r²SCAN with spin–orbit coupling run on tetragonal ordered Mg0.2Cd0.8Se [I-4], mobile holes (h⁺) finished: Seebeck coefficient S at T = 600 K and doping concentration 1e+18 cm⁻³ = 633 μV K⁻¹, Seebeck coefficient S at T = 600 K and doping concentration 1e+19 cm⁻³ = 435 μV K⁻¹, Seebeck coefficient S at T = 600 K and doping concentration 1e+20 cm⁻³ = 245 μV K⁻¹, Seebeck coefficient S at T = 600 K and doping concentration 1e+21 cm⁻³ = 100 μV K⁻¹
HSE06 with spin–orbit coupling run on monoclinic Ag2O4SiZn [Pc], mobile holes (h⁺) finished: Seebeck coefficient S at T = 600 K and doping concentration 1e+18 cm⁻³ = 823 μV K⁻¹, Seebeck coefficient S at T = 600 K and doping concentration 1e+19 cm⁻³ = 624 μV K⁻¹, Seebeck coefficient S at T = 600 K and doping concentration 1e+20 cm⁻³ = 426 μV K⁻¹, Seebeck coefficient S at T = 600 K and doping concentration 1e+21 cm⁻³ = 229 μV K⁻¹
r²SCAN with spin–orbit coupling run on orthorhombic AsO4P [Pnma], mobile holes (h⁺) finished: Seebeck coefficient S at T = 600 K and doping concentration 1e+18 cm⁻³ = 828 μV K⁻¹, Seebeck coefficient S at T = 600 K and doping concentration 1e+19 cm⁻³ = 630 μV K⁻¹, Seebeck coefficient S at T = 600 K and doping concentration 1e+20 cm⁻³ = 432 μV K⁻¹, Seebeck coefficient S at T = 600 K and doping concentration 1e+21 cm⁻³ = 237 μV K⁻¹
r²SCAN with spin–orbit coupling run on monoclinic As3Ba2Mg2 [C2/m], electron carriers (remark: The undoped crystal's own electrons and holes change the coefficient by 10 μV/K or more up to 10¹⁸ per cm³ at 600 K and up to 10¹⁹ at 900 K, and the second set's often at heavier doping and lower temperature too. Those values hang on the gap, and on giving electrons and holes the same relaxation time. r2SCAN usually makes a gap too narrow. HSE06 gives these bands a gap of 0.89 eV) finished: Seebeck coefficient S at T = 600 K and doping concentration 1e+18 cm⁻³ = -465 μV K⁻¹, Seebeck coefficient S at T = 600 K and doping concentration 1e+19 cm⁻³ = -391 μV K⁻¹, Seebeck coefficient S at T = 600 K and doping concentration 1e+20 cm⁻³ = -196 μV K⁻¹, Seebeck coefficient S at T = 600 K and doping concentration 1e+21 cm⁻³ = -35 μV K⁻¹